First-principles data

r²SCAN + SOC run on MoFe3 [P4/mmm, #123] finished: magnetic anisotropy constant = -0.73 MJ/m³, magnetic anisotropy energy = -0.077 meV per magnetic atom
r²SCAN + SOC run on SrCoCuGe2 [I-4m2, #119] finished: magnetic anisotropy constant = 0.16 MJ/m³, magnetic anisotropy energy = 0.090 meV per magnetic atom
r²SCAN + SOC run on MgNiPd2 [P4/mmm, #123] finished: magnetic anisotropy constant = -0.85 MJ/m³, magnetic anisotropy energy = -0.30 meV per magnetic atom
r²SCAN + SOC run on VRhIrGa [I-4m2] finished: magnetic anisotropy constant = 0.21 MJ/m³, magnetic anisotropy energy = 0.14 meV per magnetic atom
r²SCAN + SOC run on La2NiIr4Ga3 [P-4m2, #115] finished: magnetic anisotropy constant = -0.57 MJ/m³, magnetic anisotropy energy = -0.65 meV per magnetic atom
r²SCAN + SOC run on double perovskite Ba2ScOsO6 finished: magnetic anisotropy constant = 2.85 MJ/m³, magnetic anisotropy energy = 2.4 meV per magnetic atom
r²SCAN + SOC run on Ti4FeIr [P4/mmm, #123] finished: magnetic anisotropy constant = 0.22 MJ/m³, magnetic anisotropy energy = 0.12 meV per magnetic atom
r²SCAN + SOC run on ScZrVNi3 [R3m, #160] finished: magnetic anisotropy constant = 0.47 MJ/m³, magnetic anisotropy energy = 0.25 meV per magnetic atom, magnetic anisotropy field = 5.6 T, magnetic hardness parameter = 3.62, bound on the energy product = 9 kJ/m³
r²SCAN + SOC run on Zr4FeRu3 [P4/mmm, #123] finished: magnetic anisotropy constant = -0.067 MJ/m³, magnetic anisotropy energy = -0.057 meV per magnetic atom
r²SCAN + SOC run on WCoNi [Imm2, #44] finished: magnetic anisotropy constant = 1.83 MJ/m³, magnetic anisotropy energy = 0.42 meV per magnetic atom
r²SCAN + SOC run on Ni4Pd5 [Immm, #71] finished: magnetic anisotropy constant = 0.069 MJ/m³, magnetic anisotropy energy = 0.013 meV per magnetic atom
r²SCAN + SOC run on Hf2Co3 [Cmce, #64] finished: magnetic anisotropy constant = 0.45 MJ/m³, magnetic anisotropy energy = 0.070 meV per magnetic atom
r²SCAN + SOC run on Cr4Al3 [I4/mmm, #139] finished: magnetic anisotropy constant = 0.24 MJ/m³, magnetic anisotropy energy = 0.036 meV per magnetic atom
r²SCAN + SOC run on Li2TiV2O6 [P-1, #2] finished: magnetic anisotropy constant = 0.11 MJ/m³, magnetic anisotropy energy = 0.038 meV per magnetic atom
r²SCAN + SOC run on Gd2O2Te [I4/mmm, #139] finished: magnetic anisotropy constant = 0.23 MJ/m³, magnetic anisotropy energy = 0.070 meV per magnetic atom
r²SCAN + SOC run on Ni5Pt [P4/mmm, #123] finished: magnetic anisotropy constant = 1.40 MJ/m³, magnetic anisotropy energy = 0.12 meV per magnetic atom, magnetic anisotropy field = 5.0 T, magnetic hardness parameter = 1.89, bound on the energy product = 98 kJ/m³